According to DFT-r2SCAN, Cu2SiSeS2 (010) (Cmc21) has a specific surface energy of 0.35 J/m2.
According to DFT-r2SCAN, B_i in skutterudite cobalt triphosphide (remark: with the framework broken) has an E_bind (single B interstitial) of -2.18 eV.
According to DFT-HSE06, Tl2SnSe5 (I4/mcm) has a calculated lowest direct bandgap of 0.93 eV and a calculated band gap including spin-orbit coupling of 0.86 eV.
At the DFT-HSE06 level, Bi7RhSb24Se48 (Cm) shows a calculated band gap of 0.93 eV.
At the DFT-r2SCAN level, ErZr3Ir2 (Pmc21) shows a density ρ of 10.81 g/cm³, an energy relative to the most stable decomposition products of 13 meV/atom and a DOS at EF of 0.82 per eV per atom.
According to DFT-r2SCAN, K3Sc(PO4)2 (P-3m1) has a r2SCAN high-frequency relative permittivity of 2.79.
At the HSE06 with spin-orbit coupling where it matters, averaged at 300 K, over all directions level, cadmium tetraphosphide (P21/c) shows an average hole effective mass (HSE06) of 0.27 m_0.
At the DFT-r2SCAN level, Hf3ZrN4 (Pm-3m) shows a magnetic moment of 0.00 μB per atom.
According to r²SCAN+rVV10, BeIn2Te4 (I-4) has an elongation of the equilibrium morphology of 1.06, an ECS flatness of 1, a proportion of the equilibrium particle surface occupied by the dominant facet type of 49 %, an average surface energy of the equilibrium crystal shape of 0.51 J/m2, a 5 nm particle formation energy of -0.306 eV atom⁻¹ and a sphericity of the equilibrium crystal shape of 0.94.
At the DFT-HSE06 level, MgIn2Ge3Te2 (C2) shows a calculated lowest direct bandgap of 0.83 eV and a calculated band gap including spin-orbit coupling of 0.73 eV.
At the DFT-r2SCAN level, NiZnAl4 (114) (I4/mcm) (no spin) shows a specific surface energy of 1.29 J/m2.
At the PBEsol with ACBN0's U's level, AlHF2 (C2/c) shows a calculated ACBN0 band gap of 6.30 eV.
According to r²SCAN+rVV10, CsDyZnSe3 (Cmcm) has a compression modulus of 30 GPa.
According to DFT-r2SCAN, NiCoAs2S2 (P21) has a ΔEf of -0.42 eV atom⁻¹.
According to DFT-PBEsol, AgCd2AlS4 (I-42m) has a magnetic moment of 0.00 μB per atom.
At the DFT-r2SCAN level, the (20-1) surface of Y3FeGe3 (C2/m) shows a work function φ of 2.62 eV.